DFT results

r2SCAN+rVV10 gives the reaction Hf-O + NH3 → Hf-NH2 + H-O of one molecule with one Hf-O bond in HfAl$_{2}$O$_{5}$ with an amorphous structure (at a single Hf–O bond (length 1.96 Å) picked for a low-lying product, the Hf attacked having 6 O bonded and the O leaving having 2 Hf, angled 139° to the bond, molecule beside it, pre-reaction) (remark: a learned potential made the glass; other bonds change too) a Bader atomic charge Q of the attacked hafnium centre of 2.62 e, a leaving O Bader charge of -1.25 e, a Bader charge on the N atom of the molecule of -1.31 e and a Bader charge on the transferred H atom of 0.43 e.